First-principles data

With r²SCAN, we obtain for PrNHCl in P63mc a hole effective mass in the ab plane of 2.7 m_e and a hole mass parallel to the c-axis of 5.8 m_e.